When the (001) surface of Mg2Ti18Al4C15 [C2/m] is calculated with r²SCAN, the surface energy is 0.96 J/m².
We ran r²SCAN on Sc₃Co₁₁B₄ (scandium cobalt boride) [P6/mmm] (remark: the magnetic order is undecided) and found that its largest atomic moment is 1.97 μB, its magnetisation is 0.61 T, its size of the spin polarisation at Fermi level is 50 % and its lead of parallel spins over the best other order is 3 meV per magnetic atom.
We ran HSEsol on Cu₁₆Zn₇InSn₈PTe₇Se₂₄ [Cm] and found that its energy of formation is -0.45 eV per atom.
We ran r²SCAN+U, scaled to measurement on Mg2SnO4 [P4122] and found that its energy of Mn²⁺'s emission from r2SCAN+U is 2.53 eV.
When a (102) slab of Fe-Co compound Fe₂Co [I4/mmm] is calculated with r²SCAN, the surface energy is 2.82 J/m².
We ran r²SCAN on a (310) slab of spinel Na₂WO₄ and found that its surface energy is 0.69 J/m².
When La₄Ni₂O₉ (lanthanum nickel oxide) [P4₂/nnm] is calculated with r²SCAN, the volume is 12.7 Å³ per atom.
We ran HSE06 with spin-orbit coupling where it matters, averaged at 300 K, over all directions on Mg₃Be₄Te₇ (magnesium beryllium telluride) [P2₁] (carriers: holes) and found that its mean hole mass in HSE06 is 0.59 mₑ.